* bare C54-TiSi2(001), Cl atom (bonded to Ta, and to Ti of the surface; one of 4 alike) of intact adsorbed TaCl5, coverage 0.64 per nm²: RPBE ΔSCF on r²SCAN+rVV10 geometries (remark: not checked against measurements; the thin slab distorts; the surface is metastable, as it has a lower form; at best metastable, as a reacted form is lower) shift in chlorine 2p3/2 binding energy, referred to the vacuum level by adding the adsorbate-free surface's work function, from that of Ta-bonded Cl lying 2.32 Å from its heavy neighbor in TaCl5 vapor -3.16 eV
* clean Cu(111) surface, Cl atom (bonded to 3 Cu of the surface) of reacted ClF (split into F (on Cu) and Cl (on Cu)), surface coverage 1.14 nm⁻²: PBEsol ΔSCF on r²SCAN+rVV10 geometries (remark: not checked against measurements; other products may be lower) Cl 2p3/2 binding energy shift relative to Cl bonded to F in gas-phase ClF (work function of the adsorbate-free surface added) -6.06 eV
* α-cristobalite SiO2(101) with 4.9 single silanols per nm², Cl atom (in CH3Cl2HfO; bonded to Hf; Cl-Hf 2.34 Å) of the adsorbed product of the step O-HfCl3* + MeOH → O-HfCl2(OMe)* + HCl (earlier: HfCl4 binds at O-H and loses Cl as HCl), coverage 0.61 per nm²: PBEsol ΔSCF on r²SCAN+rVV10 geometries (remark: not checked against measurements; the product may have lower forms) Cl 2p3/2 core-level shift with respect to Hf-bound Cl in gaseous HfCl4 -1.70 eV
* bare Ru(0001), Cl atom (in Cl2Si; bonded to Si) of reacted Si2Cl6 (split into ClSi (on Ru), 3 × Cl (on Ru) and Cl2Si (on Ru)), coverage 0.99 per nm²: PBEsol ΔSCF on r²SCAN+rVV10 geometries (remark: not checked against measurements; other products may be lower) Cl 2p3/2 binding energy shift relative to Cl bonded to Si in gas-phase Si2Cl6 (work function of the adsorbate-free surface added) -2.18 eV
* bare Pnma-NiSi(010) (shortest cell edge along b), Cl atom (bonded to Mo) of intact adsorbed MoOCl4, surface coverage 0.89 nm⁻²: r²SCAN ΔSCF on r²SCAN+rVV10 geometries (remark: not checked against measurements; the thin slab distorts; the surface is metastable, as it has a lower form; at best metastable, as a reacted form is lower; a charge-transfer final state, so the main line may lie higher) Cl 2p3/2 binding energy shift relative to Cl bonded to Mo in gas-phase MoOCl4 (work function of the adsorbate-free surface added) -3.63 eV, screening term in ΔEB(Cl 2p3/2) relative to Mo-bound Cl in MoOCl4(g), with the adsorbate-free work function φ added to the Fermi-referenced EB -1.99 eV
* bare, unpassivated amorphous InGaZnO4, Cl atom (bonded to B, and to Ga of the surface) of intact adsorbed BCl3, surface coverage 0.86 nm⁻²: HSE06 ΔSCF on r²SCAN+rVV10 geometries (remark: not checked against measurements; one small patch, and a learned potential made the glass; partly dissociated, with a bond stretched by over 18%; at best metastable, as a reacted form is lower) Cl 2p3/2 core-level shift with respect to B-bound Cl in gaseous BCl3 -1.59 eV
* clean W(110) surface, Cl atom (bonded to 3 W of the surface; one of 2 alike) of reacted Cl2 (split into 2 × Cl (on W)), surface coverage 0.88 nm⁻²: r²SCAN ΔSCF on r²SCAN+rVV10 geometries (remark: not checked against measurements; other products may be lower) Cl 2p3/2 binding energy shift relative to Cl bonded to Cl in gas-phase Cl2, after adding the work function of the adsorbate-free surface -3.38 eV, Cl 2p3/2 core-level shift in the initial-state approximation (referenced to Cl bonded to Cl in gas-phase Cl2, with the pre-adsorption work function added) 0.37 eV, final-state contribution to the Cl 2p3/2 core-level shift relative to Cl bonded to Cl in gas-phase Cl2 after adding the work function of the adsorbate-free surface -3.75 eV
* GaN(10-10) fully covered with Ga-NH2 and N-H groups (one NH2 per top Ga, one H per top N), Cl atom (in ClMoO2; bonded to Mo) of the adsorbed product of the step N-H* + MoO2Cl2 → N-MoO2Cl* + HCl, surface coverage 1.01 nm⁻²: HSE06 ΔSCF on r²SCAN+rVV10 geometries (remark: not checked against measurements; the product may have lower forms) Cl 2p3/2 core-level shift with respect to Mo-bound Cl in gaseous MoO2Cl2 -4.02 eV
* hydroxyl-covered monoclinic HfO2(-111) with OH densities of 2.3 nm⁻² (terminal) and 2.3 nm⁻² (bridging), Cl atom (bonded to Mo, and to Hf of the surface; Cl-Mo 2.77 Å, Cl-surface Hf 2.56 Å) of intact adsorbed MoOCl4, surface coverage 0.76 nm⁻²: PBEsol ΔSCF on r²SCAN+rVV10 geometries (remark: not checked against measurements; partly dissociated, with a bond stretched by over 18%; a bond of the surface opens) Cl 2p3/2 core-level shift with respect to Mo-bound Cl in gaseous MoOCl4 -2.40 eV
* CoSi2(111) (bare, Si-Co-Si termination), Cl atom (in BCl2; bonded to B, and to Si of the surface) of reacted BCl3 (split into BCl2 (on Co and Si) and Cl (on Co and Si)), surface coverage 0.91 nm⁻²: r²SCAN ΔSCF on r²SCAN+rVV10 geometries (remark: not checked against measurements; other products may be lower) Cl 2p3/2 binding energy shift relative to Cl bonded to B in gas-phase BCl3 (work function of the adsorbate-free surface added) -2.37 eV, initial-state Cl 2p3/2 chemical shift referenced to B-bonded Cl in the free BCl3 molecule, after adding the surface's pre-adsorption work function 0.82 eV, screening term in ΔEB(Cl 2p3/2) relative to B-bound Cl in BCl3(g), with the adsorbate-free work function φ added to the Fermi-referenced EB -3.19 eV
* bare β-Si3N4 (0001) surface, Cl atom (bonded to Si of the surface) of reacted SiMe3Cl (split into C3H8Si (on N and Si), H (on N) and Cl (on Si)), surface coverage 0.67 nm⁻²: r²SCAN ΔSCF on r²SCAN+rVV10 geometries (remark: not checked against measurements; the surface is metastable, as it has a lower form; other products may be lower) Cl 2p3/2 CLS w.r.t. the Si-bound Cl site of gas-phase TMSCl -0.55 eV, initial-state part of the Cl 2p3/2 shift (relative to Cl bonded to Si in gaseous SiMe3Cl) 0.73 eV, final-state (screening) part of the Cl 2p3/2 shift (relative to Cl bonded to Si in gaseous SiMe3Cl) -1.28 eV
* bare β-Ga2O3 (010) surface, Cl atom (bonded to 2 Ga of the surface) of the adsorbed product of the step MoO2Cl2 → MoO2Cl* + Cl*, surface coverage 0.73 nm⁻²: PBEsol ΔSCF on r²SCAN+rVV10 geometries (remark: not checked against measurements; the surface is metastable, as it has a lower form; the product may have lower forms) Cl 2p3/2 core-level shift with respect to Mo-bound Cl in gaseous MoO2Cl2 -1.16 eV
* p(2×2) asymmetric-dimer reconstruction of clean Ge(100), Cl atom (bonded to Ge of the surface) of reacted HCl (split into Cl (on Ge) and H (on Ge)), surface coverage 0.78 nm⁻²: PBEsol ΔSCF on r²SCAN+rVV10 geometries (remark: not checked against measurements; other products may be lower) Cl 2p3/2 core-level shift with respect to H-bound Cl in gaseous HCl -4.31 eV
* Mo(110)-(2×1)-O (θ = 1/2, 3-fold hollow sites), Cl atom (bonded to Al, and to Mo of the surface; one of 2 alike) of intact adsorbed AlCl3, surface coverage 0.89 nm⁻²: RPBE ΔSCF on r²SCAN+rVV10 geometries (remark: not checked against measurements; at best metastable, as a reacted form is lower) Cl 2p3/2 binding energy shift relative to Cl bonded to Al in gas-phase AlCl3 (work function of the adsorbate-free surface added) -2.24 eV
* bare RuAl(110), Cl atom (bonded to Al and 2 Ru of the surface) of reacted TiCl4 (split into Cl3Ti (on Al and Ru) and Cl (on Al and Ru)), coverage 1.00 per nm²: RPBE ΔSCF on r²SCAN+rVV10 geometries (remark: not checked against measurements; other products may be lower) Cl 2p3/2 binding energy shift relative to Cl bonded to Ti in gas-phase TiCl4 (work function of the adsorbate-free surface added) -2.44 eV
* clean Co(0001) surface, Cl atom (bonded to Mo) of intact adsorbed MoO2Cl2, surface coverage 1.19 nm⁻²: PBEsol ΔSCF on r²SCAN+rVV10 geometries (remark: not checked against measurements; partly dissociated, with a bond stretched by over 18%; at best metastable, as a reacted form is lower) Cl 2p3/2 binding energy shift relative to Cl bonded to Mo in gas-phase MoO2Cl2 (work function of the adsorbate-free surface added) -3.36 eV